- rhombohedral AlBa2Si [R3m, #160]: HSE06 (remark: without LO-TO splitting) highest optical phonon frequency at Γ 410 1/cm
- monoclinic Ba6S5Te [C2/m, #12], +4.5% shear strain between [001] and [010]: r²SCAN (remark: without LO-TO splitting) highest optical phonon frequency at Γ 219 1/cm
- tetragonal AlCd2KS4 [I-42m, #121]: r²SCAN (remark: without LO-TO splitting) highest optical phonon frequency at Γ 455 1/cm
- TaVWRu [P4mm]: r²SCAN (remark: without LO-TO splitting) highest optical phonon frequency at Γ 308 1/cm